Ti3WO8 (C2/m, no. 12) / r²SCAN+rVV10 / ρ 5.99 g cm⁻³ / energy relative to the most stable decomposition products 21 meV atom⁻¹ / cohesive energy of the solid 6.86 eV per atom / density of states at the Fermi level 0.35 per eV per atom
Cu6InP3 (P3m1, no. 156) / r²SCAN+rVV10 / ρ 6.44 g cm⁻³ / energy relative to the most stable decomposition products 42 meV atom⁻¹ / cohesive energy of the solid 3.91 eV per atom / density of states at the Fermi level 0.29 per eV per atom